First-principles data

At the LDA on r2SCAN+rVV10 geometries level, a slab model of the monoclinic Hf0.5Zr0.5O2 (001) surface (P21/c, free-standing, 6 cation layers) (Hf/Zr alternating planes, 2×1 cell, bare surfaces, 2 Dy_Hf and 1 V_O per 53 Å² cell, dopants in the subsurface cation layer of the face whose vacuum level was lower before doping) (remark: the same calculation in r2SCAN+rVV10 missed its lab check) shows a Dy segregation energy relative to the film centre, negative when favourable of -0.152 eV per Dy.